{"compound": "BaSrAg2S2F2", "space_group": "P4mm, No. 99", "method": "r2SCAN", "static permittivity": 17.5}
{"compound": "DyTiO3Cl", "space_group": "C2/m, No. 12", "method": "r2SCAN", "mean phonon frequency (Dy) [cm-1]": 129, "mean phonon frequency (Ti) [cm-1]": 312, "mean phonon frequency (O) [cm-1]": 443, "mean phonon frequency (Cl) [cm-1]": 172}